With harmonic transition-state theory on RPBE//rev-vdW-DF2, we obtain for the reaction Ir(CH2CHCHCH2)(Cp)* + H* → Ir(CH2CHCHCH2)* + CpH* on Ir(100) (remark: the path may rise further; only an estimate, as no saddle converged) a log10 of the forward rate constant in s⁻¹ (200 °C, per site at unit coverages) of 5.1, a log10 of the forward rate constant in s⁻¹ (300 °C, per site at unit coverages) of 6.3, a log10 of the forward rate constant in s⁻¹ (400 °C, per site at unit coverages) of 7.2 and a log10 of the backward rate constant in s⁻¹ (300 °C, per site at unit coverages) of -17.2. With GGA-PBEsol, we obtain for perovskite CaTiO3 with 1 K for Ca and 1 Ta for Ti in 8 formula units (one quasi-random cell, stress-free, space group P1, pseudocubic axes a ≤ b ≤ c, single domain at 0 K and fixed strain) (remark: the same calculation in r2SCAN+rVV10 missed its lab check; the perovskite cell's tilts and polarity may come from its cation order; the cell is polar, so this may be a frozen ferroelectric's response; r2SCAN+rVV10 overestimates undoped CaTiO3's permittivity) a mean static permittivity of 167, a static permittivity along a of 237, a static permittivity along b of 177 and a static permittivity along c of 87.0. With r²SCAN, we obtain for a Ga atom (bonded to 4 O; 3.41 Å from the defect) at an O vacancy with one H 2.9 Å away (charge -1; as H on metal; the missing O was bonded to 3 Ga; the metals nearest to the vacant site are Ga at 1.5 Å, Ga at 1.6 Å, Ga at 2.1 Å, Ga at 3.1 Å and Ga at 3.5 Å) in amorphous GaZnO_x (Ga/Zn = 5/1) (remark: such values missed their lab check; a learned potential made the glass; metals trap two of the electrons; the sign means little, as η is near 1) a quadrupole coupling C_Q of ⁷¹Ga of 19.6 MHz and a field-gradient asymmetry η of 0.94. Calculations on the band of the Si-O stretch of OH bonded to Si (mixed with the bend of OH bonded to Si; motion of the slab's own bonds; 6 modes per cell) at the reacting site before the step O-SiMe3* + Si2Cl6 → O-Si(SiCl3)Cl2* + SiMe3Cl (earlier: SiMe3(NMe2) binds at O-H and loses NMe2 as HNMe2; SiCl3 = trichlorosilyl) on SiO₂(101) (α-cristobalite, 4.9 single silanols/nm²) (cell area 1.6 nm²) with rev-vdW-DF2 yield a mean length of the stretching bonds of 1.645 Å. Calculations on B on Si's site with added H near the interface of SiO2 on Si0.75Ge0.25(001) strained to Si (in the Si₀.₇₅Ge₀.₂₅, 3.5 Å away from interface 1) with r²SCAN (remark: one site in one model; not checked against measurements) yield a binding energy (positive if bound) relative to a free H atom (charge -1 before and after) of 1.22 eV, a binding energy (positive if bound) relative to a free H atom (Fermi level at the VBM of Si0.75Ge0.25) of 1.99 eV, a binding energy (positive if bound) relative to a free H atom (Fermi level at mid-gap of Si0.75Ge0.25) of 1.70 eV and a binding energy (positive if bound) relative to a free H atom (Fermi level at the CBM of Si0.75Ge0.25) of 1.42 eV. With harmonic transition-state theory on rev-vdW-DF2, we obtain for the reaction Co(tmeda)Cl2* → Co(tmeda)Cl* + Cl* on Co(0001) (tmeda: tetramethylethylenediamine) (remark: this method missed its lab check on barriers; a bond is so stretched that an adsorbate may be little more than its pieces; the path may not begin at the reactant's pose; it probably has a faster way to split; no saddle was found on the path; further bonds break past the saddle) a log10 of the forward rate constant in s⁻¹ (200 °C) of 12.3, a log10 of the forward rate constant in s⁻¹ (300 °C) of 12.6 and a log10 of the forward rate constant in s⁻¹ (400 °C) of 12.8. With rev-vdW-DF2, we obtain for an ordered monolayer of the carboxylic acid C13H26O2 (R-COOH → RCOO* + ½ H2, R = dodecyl) on adsorbate-free θ-phase TaN(0001) with Ta as the top layer (2-molecule cell, 5.38 molecules/nm²) (remark: not checked against measurements; the uncoated surface has a lower, rebuilt form; a carboxylate has bent over, and binds through its carbon too) a reaction energy per molecule (from the uncoated surface and the gas, negative if favourable) of -3.72 eV and a reaction energy per area (from the uncoated surface and the gas, negative if favourable) of -20.0 eV/nm². Calculations on interstitial Zr (Zrᵢ) diffusion in θ-Al₂O₃ in C2/m, monoclinic (path: the lowest for long-range travel along one line, charge +2) with HSE (remark: a rival form or path lies close; not checked against measurements) yield a migration volume (positive if pressure raises the barrier) of -2.3 Å³, a slope of the migration barrier with tensile biaxial strain in the (001) plane of 206 meV/% and a slope of the migration barrier with tensile strain under uniaxial stress along [100] of 36 meV/%. With GGA-PBEsol, we obtain for wurtzite-type AlN with calcium substituted on 8.33% and hafnium on 8.33% of the cation sites (film orientation (0001), biaxial strain -1%, one Al₄₀Ca₄Hf₄N₄₈ SQS, switching path: uniform, via layered hexagonal) (remark: the same calculation in r2SCAN+rVV10 missed its lab check; real films switch at far lower fields) an intrinsic coercive field from the path's steepest slope (forward) of 32.4 MV/cm and an intrinsic coercive field from the path's steepest slope (backward) of 31.0 MV/cm. Calculations on polar orthorhombic (Pca21) HfO2 with Sc on 6.25% of the cation sites and Mo on 3.12% of the cation sites (stress-free, one quasi-random Hf29Sc2MoO64 cell) with GGA-PBEsol (remark: not checked against measurements) yield a lattice constant a of 5.226 Å, a lattice constant b of 5.008 Å and a lattice constant c of 5.037 Å. With HISS, we obtain for the Sb_Si-Zn_Si complex in diamond cubic Si (total spin moment of 1 μB in the 0 charge state and 0 μB in the -1 charge state) (remark: such values missed their lab check) an emission width at 0 K (electron capture at charge 0) of 0.18 eV and an emission width at 0 K (hole capture at charge -1) of 0.13 eV. With DD-PBE0 on HSE06 geometries, we obtain for a Pt_Zr center in monoclinic ZrO₂ in P2₁/c, monoclinic (charge -3, spin 1/2, about C1 symmetry, nucleus: Pt with 4 O at 2.02 to 2.33 Å and 1 Zr at 2.79 Å, part of the defect and with the most spin) (remark: transition-metal guests' couplings missed their lab check; this charge is never the stable one; the orbital term is left out, and may be large) an axial ¹⁹⁵Pt hyperfine coupling b (A∥ = a + 2b) of -225 MHz. Calculations on Sr on Hf's site next to a vacancy of O in HfZrO4 in Pc (polar orthorhombic phase, Hf and Zr in alternate (001) planes, charge -2, on the O site with 2 Hf at 2.04 to 2.13 Å and 1 Zr at 2.17 Å, atom: Sr with 7 O at 2.34 to 2.96 Å, part of the defect) with HSE06 ΔSCF on r2SCAN geometries (remark: such values missed their lab check, which had only other elements) yield a core-level Sr 3d binding-energy shift (relative to Sr on Hf's site at charge -2) of 0.13 eV. Calculations on Al on Hf's site next to Si on Hf's site in HfO2 in Pca21 (charge 0, spin 1/2, about C1 symmetry, nucleus: Hf with 7 O at 2.04 to 2.25 Å, 2.25 Å from the atom with the most spin) with r2SCAN on HSE06 geometries (remark: a lower, rearranged state exists; the electron may be partly the host's own; the isotropic part lacks core polarization) yield an isotropic ¹⁷⁷Hf hyperfine coupling a of -13.3 MHz and an axial ¹⁷⁷Hf hyperfine coupling b (A∥ = a + 2b) of -0.48 MHz. Calculations on Sc adatom on free-standing 1H-WS₂ monolayer with a WS_6 vacancy, one W removed with all six nearest S (as adsorbed) with r2SCAN+rVV10 yield a Bader charge of Sc of 1.56 e, a Hirshfeld moment of Sc of 0.02 μB, a net spin moment of 1 μB and a shortest Sc-W distance of 3.12 Å. With HSE06 at r2SCAN's lattice, we obtain for Al on Zn's site next to interstitial H in zinc-blende ZnS in F-43m (charge 0, C3v symmetry) a bond length Al-H (at the defect, 64-site cell, one k-point) of 1.639 Å. With PBE0-D3(BJ)/SMD//B3LYP-D4, we obtain for the aqueous-phase reaction of HF₂⁻ with GeH₂(GeH₃)-GeH₃ (Ge cluster model) that breaks the Ge-Ge bond (no extra explicit waters, [etchant] = 1 mol/L, direct path with no adduct formed) (remark: this method missed its lab check; with so few waters the barrier may be far off; ωB97M-V's barriers for Ge and SiGe are far above those from measured etch rates) a Gibbs energy barrier at 25 °C (largest rise from the reactants or any minimum reached first) of 135.7 kJ/mol and a log10 of the Eyring rate per bond in s⁻¹ (25 °C, 1 mol/L of etchant) of -11.0. With transition-state theory with Eckart tunneling on ωB97M-V//ωB97X-D3(BJ), we obtain for the metathesis reaction IrCl₃ + SiH₂I₂ → IrCl₂I + SiH₂ClI in the gas phase (remark: not checked against measurements; overstated, as the saddle lies below the reactants; strong spin-orbit coupling is left out) a log10 of the reaction probability per collision (100 °C, high-pressure limit) of -0.1, a log10 of the reaction probability per collision (200 °C, high-pressure limit) of -1.0, a log10 of the reaction probability per collision (300 °C, high-pressure limit) of -1.9 and a log10 of the reaction probability per collision (400 °C, high-pressure limit) of -2.5. With ωB97X-D3(BJ), we obtain for the transition state of the gas-phase protolysis MoO2F2 + (CH3)3CNH2 → MoO2((CH3)3CNH)F + HF (on the singlet potential energy surface) a H-F distance (forming bond) of 1.05 Å and a H-F Mayer bond order (forming bond) of 0.66. Calculations on a Si atom (bonded to 4 C at 1.84 to 1.97 Å; 2.6 Å from the defect's centre; 1.4 Å into the 4H-SiC from the interface at the C face (000-1) of 4H-SiC) at a C dangling bond (backed by three Si) with added NH2 (charge +1; spin moment 1 μB; 0.6 Å into the amorphous SiO2 from the interface at the C face (000-1) of 4H-SiC) in a stack of SiO₂ on the (0001) and (000-1) surfaces of 4H-SiC with HSE (remark: one small model of the interface) yield an intrinsic-atomic-orbital (IAO) charge of Si (ground state) of 1.08 e. Calculations on Zr on La's site next to a vacancy of La in hexagonal La2O3 in P-3m1 (in its lowest form at each charge) with DD-r2SCAN (remark: the supercell may bias an open shell's anisotropy; not checked against measurements) yield a lowest principal value of the elastic dipole (positive if it expands the crystal) (charge -3, Fermi level at the valence band top) of -0.2 eV, a middle principal value of the elastic dipole (positive if it expands the crystal) (charge -3, Fermi level at the valence band top) of 7.0 eV and a highest principal value of the elastic dipole (positive if it expands the crystal) (charge -3, Fermi level at the valence band top) of 8.2 eV. Calculations on the aqueous cleavage of the Hf-O bond of Hf(OH)3-OHf(OH)3 (a cluster model of HfO2) by water (4 further explicit waters, in pure water, hydrolysis) with r2SCAN-D4/SMD//B3LYP-D4 (remark: this method missed its lab check; the change with temperature is unreliable; the metal has fewer neighbors than in many solids, so may react far more easily than its film; the metal may hold too few waters; ωB97M-V's barriers on metals are below measured ones; forms with a further bridge, which can be much lower, were left out) yield a log10 of the Eyring rate per bond in s⁻¹ (80 °C, in pure water) of 4.7 and a log10 of the Eyring rate per bond in s⁻¹ (160 °C, in pure water) of 6.2. With PBE0-D3(BJ) on r2SCAN+rVV10 geometries, we obtain for the reaction Si-O + HBr → Si-Br + H-O of one molecule with one Si-O bond in SiOCN (amorphous, 11 at% H, model formula Si₄₀O₄₀N₁₈C₁₀H₁₄) (average of 3 typical bonds) (remark: the same calculation in r2SCAN+rVV10 missed its lab check on reaction energies; the glass is a bond-switching model; many such bonds gave no path; at some sites the attacked bond doesn't fully break) a reaction energy (from the free gas and the empty glass, negative if favourable) of 1.49 eV. With HSE, we obtain for a Nb_B center in zinc-blende BAs (remark: unreliable, as a larger cell changes the relaxation energy greatly) a relaxation energy (electron capture at charge +1) of 0.83 eV and a mean phonon energy (electron capture at charge +1) of 17 meV. Calculations on the reaction Ga(CH3)3(g) + H* → Ga(CH3)2* + CH4(g) (exchange with a surface group; the two bonds swap partners) at a surface Ge atom on hydrogen-terminated Ge(001)-2×1 surface (2.56 nm² surface cell) with r2SCAN+rVV10 (remark: not checked against measurements) yield an adsorption energy before reaction (negative if bound) of -0.47 eV, a reaction energy (from the separated reactants to the separated products) of -1.14 eV, a reaction energy (from the separated reactants to the adsorbed products, before desorption) of -1.33 eV and a desorption energy of the gaseous product of 0.19 eV. With CCSD(T)//ωB97X-D3(BJ), we obtain for the metathesis reaction WH₂Br₃ + AlH₃ → WH₃Br₂ + AlH₂Br in the gas phase (remark: not checked against measurements; the saddle lies below the separated products; strong spin-orbit coupling is left out; its basis overbinds saddles with such heavy atoms, so the barrier is probably too low) an activation enthalpy at 298 K (from separated reactants, doublet path) of -108.1 kJ/mol. With G0W0 from r2SCAN + r2SCAN relaxation energies, we obtain for a W_C center in Si₂CN₄ in Aea2, orthorhombic (remark: spin-orbit coupling matters here, and is left out; less sure for a partly filled d or f shell; a charge may not be stable; an unsure finite-size correction; the carriers may be the host's own; the host's gap may be too narrow; not converged with the cell's size; not checked against measurements) a transition level above valence band (-3/-4) of 6.30 eV. With r²SCAN, we obtain for the La_Ca-O_F complex in fluorite CaF₂ (most favourable atomic arrangement for each defect charge) (remark: not checked against measurements) a transition level above valence band (+1/0) of 1.89 eV, a pressure coefficient of the transition level's height above the valence band (+1/0) of -9 meV/GPa and a pressure coefficient of the transition level's depth below the conduction band (+1/0) of 76 meV/GPa. Calculations on an O atom (bonded to 1 In and 3 Zn; 2.93 Å from the defect) at an O vacancy with one H 2.9 Å away (charge -1; as H on metal; the missing O was bonded to 1 In and 3 Zn; the metals nearest to the vacant site are Zn at 1.5 Å, Zn at 1.6 Å, Zn at 1.9 Å, In at 2.7 Å and In at 2.9 Å) in amorphous InZnO_x (In/Zn = 1/2) with LAK on r2SCAN geometries (remark: such values missed their lab check; a learned potential made the glass; metals trap two of the electrons, and in HSE06 such forms are almost never as stable as charge +1) yield a quadrupole coupling C_Q of ¹⁷O of 1.19 MHz. With r2SCAN on HSE06 geometries, we obtain for S on C's site next to vanadium (V, which isn't a vacancy) on Si's site in 4H-SiC in P63mc (4H polytype, charge +2, spin 1/2, on the quasi-cubic site of C and the quasi-cubic site of Si, about Cs symmetry) a net spin on all the C atoms of 0.00 electrons, a net spin on all the S atoms of 0.01 electrons, a net spin on all the Si atoms of 0.06 electrons and a net spin on all the V atoms of 0.93 electrons. With GGA-PBEsol, we obtain for the band of the umbrella of CH3 bonded to C (2 modes per cell) at the reacting site after the step AlMe2(OiPr) → AlMe(OiPr)* + Me* on uncovered (0001) face of ruthenium (cell area 1.0 nm²) (remark: such values missed their lab check in r2SCAN+rVV10; the product may have lower forms) a harmonic wavenumber (intensity-weighted mean) of 1327 cm-1. Calculations on the ligand-exchange equilibrium [TeO(OH)₂(H₂O)] + C₃H₄O₄ ⇌ [Te(C₃H₃O₄)(OH)₃] + H₂O in water (ligand, in any protonation state: malonate) with ωB97M-V/SMD//B3LYP-D4 with no outer waters (remark: not checked against measurements, and ωB97M-V/SMD's mean absolute error on binding constants is 9.3 log units) yield a log10 of the equilibrium constant at 25 °C of 4.7 and a standard Gibbs energy of reaction at 25 °C of -27.1 kJ/mol.